Computed values

r2SCAN (VASP, free layers: 2, k points: 16, layers: 4) run on oxygen on -2%-strained Co_ML/Cu/Ni(111) finished: energy of adsorption of oxygen at 1/4 ML surface coverage = -2.70 eV, work function shift at 1/4 ML coverage = 0.32 eV